First-principles data

Crystal  Space group  System  Theory  Result
SrCaSn3O8  Cm  -  B3LYP  bulk modulus 110 GPa
monoclinic La6Te4SO  C2/m, #12  -  r2SCAN+rVV10  density of electronic states g(E) within roughly 0.4 eV on either side of the Fermi level 0.560 states/eV per atom; E_mix (ref. La3Te2S and La3Te2O, both P-3m1) 13.63 meV per atom
monoclinic scandium tantalate  P2/c, #13  in the unit cell of ScBiO4  r2SCAN0  calculated band-gap energy 6.49 eV
trigonal InGa5Sb6  P3m1, #156  -  TASK  harmonic average of the effective mass of holes over crystal directions 0.077 mₑ